Computed values

Ba2TiSeS3 [#71] by r²SCAN+rVV10 => electronic density of states at the Fermi level N(EF) 0.034 per eV per atom